Computed values

PBEsol+DMFT at 600 K with a fixed double counting, paramagnetic gives Cr4AlGeC2 (space group P-6m2) a DMFT-calculated electronic gap of the paramagnet of 0.0 eV, a correlation-induced mass enhancement calculated with DMFT of 1.58, a Sommerfeld coefficient γ per formula unit from DMFT of 26.4 mJ/(mol K²), a maximum instantaneous local moment along a single axis (DMFT) of 2.03 μ_B and a largest dynamically screened local magnetic moment along a single axis in the paramagnetic phase (DMFT) of 0.59 μ_B.

PBEsol+DMFT at 600 K with a fixed double counting, paramagnetic predicts that hafnium tantalum aluminum carbide (HfTa2AlC2) (space group P63/mmc) has a DMFT-calculated electronic gap of the paramagnet of 0.0 eV, a correlation-induced mass enhancement calculated with DMFT of 1.05, a Sommerfeld coefficient γ per formula unit from DMFT of 3.8 mJ/(mol K²), a maximum instantaneous local moment along a single axis (DMFT) of 1.65 μ_B and a largest dynamically screened local magnetic moment along a single axis in the paramagnetic phase (DMFT) of 0.05 μ_B.

r2SCAN+DMFT at 600 K with J = 0.2 eV and a fixed double counting, paramagnetic gives titanium vanadium oxide (TiVO3) (space group R3c) (j: 0.2, double counting: fixed, kelvin: 600) a DMFT-calculated electronic gap of the paramagnet of 0.0 eV, a largest dynamically screened local magnetic moment along a single axis in the paramagnetic phase (DMFT) of 1.27 μ_B and a maximum instantaneous local moment along a single axis (DMFT) of 1.86 μ_B.

r2SCAN+DMFT at 600 K with a fixed double counting, paramagnetic gives La4Mg3Ni2 (space group P2/m) a DMFT-calculated electronic gap of the paramagnet of 0.0 eV, a correlation-induced mass enhancement calculated with DMFT of 1.03, a Sommerfeld coefficient γ per formula unit from DMFT of 18.1 mJ/(mol K²), a maximum instantaneous local moment along a single axis (DMFT) of 0.98 μ_B and a largest dynamically screened local magnetic moment along a single axis in the paramagnetic phase (DMFT) of 0.04 μ_B.

PBEsol+DMFT at 600 K with a fixed double counting, paramagnetic gives vanadium nickel arsenide (VNiAs) (space group Pnma) (double counting: fixed, bands: pbesol, kelvin: 600) a DMFT-calculated electronic gap of the paramagnet of 0.0 eV, a correlation-induced mass enhancement calculated with DMFT of 1.52, a Sommerfeld coefficient γ per formula unit from DMFT of 5.9 mJ/(mol K²), a largest dynamically screened local magnetic moment along a single axis in the paramagnetic phase (DMFT) of 0.52 μ_B and a maximum instantaneous local moment along a single axis (DMFT) of 2.015 μ_B.

PBEsol+DMFT at 600 K with a fixed double counting, paramagnetic gives neodymium titanium germanide (NdTiGe) (space group P4/nmm) (remark: 4f levels left out; 4f moments left out) a DMFT-calculated electronic gap of the paramagnet of 0.0 eV, a correlation-induced mass enhancement calculated with DMFT of 1.27, a Sommerfeld coefficient γ per formula unit from DMFT of 14.7 mJ/(mol K²), a maximum instantaneous local moment along a single axis (DMFT) of 1.67 μ_B and a largest dynamically screened local magnetic moment along a single axis in the paramagnetic phase (DMFT) of 0.43 μ_B.